Calculated properties

Calculations on Zr4GaAsN2 (P-6m2) with r²SCAN yield a mean Bader charge (Zr) of 1.65 e, a mean Bader charge (Ga) of -1.17 e, a mean Bader charge (As) of -1.47 e and a mean Bader charge (N) of -1.97 e.

Calculations on La3Mg4Si4 (Immm) with r²SCAN yield a mean Bader charge (La) of 1.29 e, a mean Bader charge (Mg) of 1.35 e and a mean Bader charge (Si) of -2.32 e.

With r²SCAN, we obtain for hexagonal LaPtCu4 (P-6m2, hexagonal) a mean Bader charge (La) of 1.55 e, a mean Bader charge (Pt) of -1.07 e and a mean Bader charge (Cu) of -0.12 e.

Calculations on MgPd3In2 (P-3m1) with r²SCAN yield a mean Bader charge (Mg) of 1.61 e, a mean Bader charge (Pd) of -0.88 e and a mean Bader charge (In) of 0.51 e.